Simulation summary

| Formula | Space group | System | Method | Remark | Result |
|---|---|---|---|---|---|
| SrPd4O8 | R-3m | - | r2SCAN+rVV10 | - | electronic density of states near the Fermi level (within about 0.4 eV) 0.792 states/eV per atom |
| LaY3Sb2Se2 | Pm | - | PBEsol | - | electronic density of states near the Fermi level (within about 0.4 eV) 0.399 states/eV per atom; Voigt–Reuss–Hill shear modulus 39.77 GPa; Hill Young's modulus E_H 100.7 GPa; largest normal-mode wavenumber at the simulation cell's Brillouin-zone center 191.9 cm⁻¹; La2SbSe–Y2SbSe mixing energy (R-3m endmembers as reference) 7.878 meV/atom; ν_VRH 0.266 |
| trititanium aluminide | Fmmm, orthorhombic | - | rMS-RPBEl | - | electronic density of states near the Fermi level (within about 0.4 eV) 1.052 states/eV per atom |
| ordered Ta0.25Nb0.75VAl | Pmm2, orthorhombic | - | vdW-DF3-opt1 | - | electronic density of states near the Fermi level (within about 0.4 eV) 0.877 states/eV per atom |
| ordered Au2Sn0.5Si0.5Bi2 | Pm, monoclinic | - | SG4 | - | electronic density of states near the Fermi level (within about 0.4 eV) 0.456 states/eV per atom |
| Al2CuZnPd4 | Cmmm, orthorhombic | - | r2SCAN+SOC | - | electronic density of states near the Fermi level (within about 0.4 eV) 0.321 states/eV per atom |
| ordered Ta0.75Nb0.25S2 | R-3m, rhombohedral | - | vdW-DF-cx | - | electronic density of states near the Fermi level (within about 0.4 eV) 0.460 states/eV per atom |
| MnCeGe | P4/nmm, tetragonal | - | PBEsol | - | electronic density of states near the Fermi level (within about 0.4 eV) 2.088 states/eV per atom; largest normal-mode wavenumber at the simulation cell's Brillouin-zone center 278.6 cm⁻¹ |
| NbIn6SbTe4 | C2/m, monoclinic | - | r2SCAN | - | electronic density of states near the Fermi level (within about 0.4 eV) 0.427 states/eV per atom; Voigt–Reuss–Hill shear modulus 13.54 GPa; Hill Young's modulus E_H 35.88 GPa; ν_VRH 0.325; polycrystalline longitudinal elastic wave velocity v_l 2.783 km/s; transverse wave speed c_T in a polycrystalline solid 1.419 km/s |
| ordered Mo0.5W0.5NbS2Se2 | Pmm2, orthorhombic | - | GFN1-xTB (tight binding) | doubtful: it relaxed to a cell whose proportions differ from the given one's by over 8% | electronic density of states near the Fermi level (within about 0.4 eV) 0.626 states/eV per atom; largest normal-mode wavenumber at the simulation cell's Brillouin-zone center 344.7 cm⁻¹; MoNbS2Se2–WNbS2Se2 mixing energy (P-6m2 endmembers as reference) -0.864 meV/atom |
| ZnZrSc4 | P4/mmm, tetragonal | - | r2SCAN | - | electronic density of states near the Fermi level (within about 0.4 eV) 1.181 states/eV per atom |
| AgPd4Sr | F-43m, cubic | - | r2SCAN | - | electronic density of states near the Fermi level (within about 0.4 eV) 0.590 states/eV per atom |
| SrNi2SiGe | Fmm2 | - | optB86b-vdW | - | electronic density of states near the Fermi level (within about 0.4 eV) 0.609 states/eV per atom |
| BaYAg4 | C2/m | - | r2SCAN | - | electronic density of states near the Fermi level (within about 0.4 eV) 0.582 states/eV per atom; largest normal-mode wavenumber at the simulation cell's Brillouin-zone center 153.8 cm⁻¹ |
| Ca2Zn4AlGa3 | C222 | - | r2SCAN | - | electronic density of states near the Fermi level (within about 0.4 eV) 0.326 states/eV per atom; Voigt–Reuss–Hill shear modulus 35.72 GPa; Hill Young's modulus E_H 90.61 GPa; largest normal-mode wavenumber at the simulation cell's Brillouin-zone center 262.8 cm⁻¹; CaZn2Al2–CaZn2Ga2 mixing energy (I4/mmm endmembers as reference) -1.084 meV/atom; ν_VRH 0.268 |
| Pd8B3C | P422, tetragonal | on the lattice of Co8B3C | r2SCAN | - | electronic density of states near the Fermi level (within about 0.4 eV) 0.288 states/eV per atom |
| Al3ZnTi2 | P63/mmc, hexagonal | - | WC | - | electronic density of states near the Fermi level (within about 0.4 eV) 0.670 states/eV per atom |
| Zr2PSe2 | C2/m, monoclinic | - | PBEsol | - | electronic density of states near the Fermi level (within about 0.4 eV) 0.332 states/eV per atom |
| Ni4La2AsPN2 | Amm2, orthorhombic | - | HSE06 | - | electronic density of states near the Fermi level (within about 0.4 eV) 0.393 states/eV per atom; LaNi2AsN–LaNi2PN mixing energy (Cmcm endmembers as reference) -0.590 meV/atom |
| La5Si2O12 | C2/m, monoclinic | - | PBEsol | - | electronic density of states near the Fermi level (within about 0.4 eV) 0.576 states/eV per atom; Voigt–Reuss–Hill shear modulus 55.58 GPa; Hill Young's modulus E_H 148.1 GPa; largest normal-mode wavenumber at the simulation cell's Brillouin-zone center 678.4 cm⁻¹; ν_VRH 0.332; polycrystalline longitudinal elastic wave velocity v_l 6.143 km/s |
| InSc2YN | P4/mmm, tetragonal | - | HISS | - | electronic density of states near the Fermi level (within about 0.4 eV) 0.412 states/eV per atom |
| FeCr3V4 | C2, monoclinic | - | r2SCAN | - | electronic density of states near the Fermi level (within about 0.4 eV) 0.661 states/eV per atom; largest normal-mode wavenumber at the simulation cell's Brillouin-zone center 336.8 cm⁻¹; VCr–VFe mixing energy (Imma endmembers as reference) 9.355 meV/atom |
| PrCu2B2 | Fmmm | - | SCAN+rVV10 | - | electronic density of states near the Fermi level (within about 0.4 eV) 0.689 states/eV per atom; spin polarization near the Fermi level 53.11 %; largest single-site spin moment (m_max) 1.796 μB |
| B2 RuZr | Pm-3m, cubic | - | LDA (VWN) | - | electronic density of states near the Fermi level (within about 0.4 eV) 0.406 states/eV per atom |
| Ir7Ru | P-6m2 | - | LDA | - | electronic density of states near the Fermi level (within about 0.4 eV) 1.155 states/eV per atom |
| Ca2Rh3Zn | R-3m | - | SG4 | - | electronic density of states near the Fermi level (within about 0.4 eV) 0.881 states/eV per atom |
| HfV2Rh9 | P-3m1 | +0.8% biaxial strain in the (0001) plane | vdW-DF | - | electronic density of states near the Fermi level (within about 0.4 eV) 0.771 states/eV per atom |
| LaYSbBi | Cm | - | TM | - | electronic density of states near the Fermi level (within about 0.4 eV) 0.181 states/eV per atom |
| Sn8Ni2AuPd | I4/mmm, tetragonal | - | TM | - | electronic density of states near the Fermi level (within about 0.4 eV) 0.419 states/eV per atom; PdNiSn4–AuNiSn4 mixing energy (P4/mmm endmembers as reference) 0.981 meV/atom |
| A15 PtNb3 | - | - | r2SCAN | - | electronic density of states near the Fermi level (within about 0.4 eV) 1.052 states/eV per atom; Voigt–Reuss–Hill shear modulus 88.40 GPa; Hill Young's modulus E_H 233.6 GPa; stiffness matrix element C11 398.6 GPa; stiffness matrix element C12 126.9 GPa; stiffness matrix element C44 65.85 GPa |
| Ga2InZr6N3 | C2/m, monoclinic | on the lattice of Zr6AlGa2N3 | HSEsol | - | electronic density of states near the Fermi level (within about 0.4 eV) 0.306 states/eV per atom |
| Ta5NbN6 | Imm2 | - | LDA | - | electronic density of states near the Fermi level (within about 0.4 eV) 0.134 states/eV per atom |